Task: estimate the r²SCAN result for SnAg2LaGe [I4mm, No. 107].
Answer: ε1 at 633 nm 4.0 and imaginary dielectric function ε2(633 nm) 16

Task: estimate the r²SCAN result for Nb2TaHf [Fm-3m, No. 225].
Answer: ε1 at 633 nm -7.7 and imaginary dielectric function ε2(633 nm) 6.8